Formula, System, Theory, Remark, Result
HfCp(NMe2)3 adsorbed on bare TiN(100), "coverage 0.86 per nm², intact", vdW-DF2, -, shortest adsorbate–surface Hf–N distance 2.29 angstrom
Hf(N(CH3)2)N adsorbed on Hf/N-terminated HfN(100), -, rev-vdW-DF2, the program warned about an electronic state, "shortest Hf-N distance (adsorbate Hf, surface N) 2.13 angstrom; shortest bond from adsorbate Hf to surface Hf 3.00 angstrom; shortest N-Hf distance (adsorbate N, surface Hf) 2.01 angstrom; longest Hf-N bond length in the adsorbate 2.21 angstrom; d(C–N) in the adsorbate 1.47 angstrom"
HfCl4 on a-Si3N4 with 4.3 NH2 and 4.3 NH per nm², "coverage 0.86 per nm², intact", r²SCAN+rVV10, "one small patch, and a learned potential made the glass; the surface is metastable, as it has a lower form", "shortest adsorbate–surface Hf–N distance 2.32 angstrom; shortest H-bond distance r(H···Cl), surface N-H donor 2.37 angstrom; maximum adsorption-induced Hf–Cl bond length change 0.151 angstrom"
"HfCl4 adsorbed on amorphous Si2N2O with 1.7 NH2, 3.4 OH and 3.4 NH per nm²", "coverage 0.85 per nm², intact", r²SCAN+rVV10, "one small patch, and a learned potential made the glass; the surface is metastable, as it has a lower form", "shortest adsorbate–surface Hf–N distance 2.38 angstrom; shortest H-bond distance r(H···Cl), surface O-H donor 2.28 angstrom; maximum adsorption-induced Hf–Cl bond length change 0.134 angstrom"